DFT results

Co<sub>4</sub>GdSn<sub>6</sub> (I-42m) | r2SCAN meta-GGA | largest atomic moment 7.12 μB | magnetisation 0.50 T | size of the spin polarisation at Fermi level 5 % | lead of parallel spins over the best other order 46 meV per magnetic atom